DFT results

crystal & symmetry & case & theory & remark & result \\
\hline
HfTiS$_2$Se$_2$ & C2/m & - & rVV10 & - & frequency of the lowest Γ-point optical mode (negative values denote imaginary frequencies) -103.6 cm⁻¹ \\
Mo4Rh5Zn & P4/mmm & (110) surface, 3.9 Å film & DFT-PBEsol & - & surface energy σ 2.82 J m-2 \\
Ta$_8$V$_8$Fe$_5$Co$_3$ & P422 & - & DFT-HSE06 & - & theoretical band gap 0.00 eV \\
ZrTa3Nb4 & P4/mmm & neutral Zr vacancy, 32-atom cell, from the pure elements & DFT-HSE06 & doubtful: it includes the strain energy of another functional's geometry & E$_{form}$ 1.63 eV \\
NiAu$_4$Cu$_5$ & P4/mmm & - & MACE-MPA-0 (machine-learned potential) & - & ΔH$_f$ -0.02 eV/atom \\
SrCeI$_4$ & C2/c & - & DFT-HSE06 & - & magnetic moment 0.17 μB per atom \\
Ag$_2$GeS$_2$Se(110) slab & Cmc2$_1$ & 18.0 Å film & DFT-r2SCAN & - & surface energy σ 0.29 J m-2 \\
TaPt8 & I4/mmm & (110) surface, 17.7 Å film & DFT-r2SCAN & - & vacuum work function 5.37 eV \\
CsTlBr$_4$ & P2$_1$2$_1$2$_1$ & - & DFT-PBEsol & - & theoretical largest eigenvalue gap in the neighborhood of the Fermi level 2.890 eV; theoretical energy separation between the highest filled and lowest empty states 1.870 eV \\
NiPtCu$_{12}$ & P$\bar{1}$ & - & DFT-r2SCAN & - & mean interatomic distance between platinum and its 12 nearest neighbouring atoms 2.574 angstrom \\
ordered Sr$_{0.5}$Ca$_{0.5}$O(110) slab & P4/mmm & 12.4 Å film & r2SCAN+D3(BJ)-ATM & - & surface energy σ 0.75 J m-2 \\
GeSb$_4$STe$_6$ & P$\bar{3}$m1 & - & r2SCANh & doubtful & theoretical largest eigenvalue gap in the neighborhood of the Fermi level 0.474 eV; theoretical energy separation between the highest filled and lowest empty states 0.474 eV \\
W$_2$Pd$_{12}$InGa & I4/mmm & - & DFT-r2SCAN & - & ρ$_{calc}$ 12.53 g/cc; average nearest-neighbor distance 2.733 angstrom; cell parameter a 5.539 angstrom; lattice parameter c 15.81 angstrom; mean interatomic distance between indium and its 12 nearest neighbouring atoms 2.825 angstrom; mean interatomic distance between gallium and its 12 nearest neighbouring atoms 2.807 angstrom \\
SrIn$_8$ & I4/mmm & - & DFT-HSE06 & doubtful: it includes the strain energy of another functional's geometry & ΔH$_f$ -0.15 eV/atom \\
HfSe$_2$ & - & 2D slab & DFT-r2SCAN & - & cell parameter a 3.775 angstrom; vertical distance between the top and bottom atoms 3.102 angstrom \\
GeC2Sn3Si2 & P1 & - & mBEEF & doubtful: it includes the strain energy of another functional's geometry & ΔH$_f$ 0.47 eV/atom \\
Hf$_4$RuRh$_3$(100) slab & I4/mmm & 4.5 Å film & HISS & - & theoretical band gap 0.00 eV \\
LaGaAl$_3$ & I4mm & neutral vacant Al site (Va$_\text{Al}$) (4-fold site), 45-atom cell, from the pure elements & OFR2 & doubtful: it includes the strain energy of another functional's geometry & E$_{form}$ 0.81 eV \\
Sr$_3$Fe$_2$SnO$_9$ & P$\bar{3}$m1 & - & rSCAN & - & density of states within about 0.4 eV of the Fermi energy 0.101 states/eV per atom; spin polarization near the Fermi level 61.92 %; highest spin magnetic moment among all atomic sites 3.430 μ_B \\
Pd6InBi2 & P-62m & (10-10) surface, 13.0 Å film & DFT-HSE06 & - & density of states within about 0.2 eV of the Fermi energy 0.239 states/eV per atom \\
Al2Te5 & C2/m & - & HISS+SOC & - & theoretical minimum direct energy gap 1.792 eV \\
VO$_2$(R) & - & Ir incorporated on the vanadium sublattice (Ir$_\text{V}$), 1 in 8 & DFT-PBEsol & - & density of states within about 0.4 eV of the Fermi energy 0.495 states/eV per atom; spin polarization near the Fermi level 63.04 %; total spin moment m$_s$ of the cell 5.631 μ_B; highest spin magnetic moment among all atomic sites 0.793 μ_B \\
BeZnTe$_2$ & P3m1 & neutral antisite Te on the Zn sublattice (Te$_\text{Zn}$), 36-atom cell, from the pure elements & DFT-PBEsol & - & E$_{form}$ 2.92 eV \\
CdSe & Pmmn & P incorporated on the Se sublattice (P$_\text{Se}$) (site 1 of 2), 1 in 12 & r2SCAN+rVV10 & - & substitutional energy 2.18 eV \\